Computed values

1. diamond cubic Si in Fd-3m, #227, Cu–Ge complex (Cu_i–Ge_Si), charge 0, spin 1/2, about C2v symmetry, nucleus: Cu with 9 Si at 2.42 to 2.76 Å and 1 Ge at 2.79 Å, part of the defect and with the most spin: DD-PBE0 on HSE06 geometries (remark: not checked against measurements; probably depends on the cell's size) nuclear quadrupole coupling constant e²qQ/h of ⁶³Cu 1.02 MHz
2. wurtzite ZnO in P63mc, Cu on Zn's site next to Mg on Zn's site, charge +1, spin 1, about C1 symmetry, nucleus: Cu with 4 O at 1.89 to 1.90 Å, part of the defect and with the most spin: HSE06 hybrid DFT (remark: not checked against measurements) nuclear quadrupole coupling constant e²qQ/h of ⁶³Cu -60.3 MHz, quadrupole asymmetry parameter 0.10